DFT results

HSE06 predicts that BaZnP2O7 in P-1 (remark: of the electrons alone, at long wavelengths) has a refractive index of 1.65 and a birefringence of 0.0519.
In experiments on MgO (Fm-3m), the zone-centre TO phonon is 398 cm⁻¹ (300 K, absorption spectra). r2SCAN+rVV10 predicts that magnesium oxide (MgO) has a TO phonon at Γ of 406 cm⁻¹.
Experiment gives NbO2 (I41/a) a band gap of 0.88 eV. B3LYP gives distorted-rutile niobium dioxide in I4_1/a a calculated band gap of 1.84 eV.
r2SCANh gives LuCd4O(BO3)3 in Cm a lattice constant a of 7.901 Å, a lattice constant b of 15.684 Å, a lattice constant c of 3.438 Å and a cell angle β of 99.75 degrees.